First-principles data

compound; space group; system; theory; remark; effective carrier density derived from the magnitude of the averaged Hall coefficient at 295 K [×10²² cm⁻³]; μH/λ at 295 K (mean free path λ in nm) [cm²/(V s)]
orthorhombic tantalum nickel telluride (TaNiTe2); Pmna; DFT structure at the r2SCAN level, a axis longest and c shortest; HSE06 + Boltzmann transport with a constant mean free path; "the same calculation in r2SCAN missed its lab check; without dispersion, so weakly bound layers or chains may lie too far apart; so anisotropic that a polycrystal's value can lie far from the mean"; 0.726; 2.12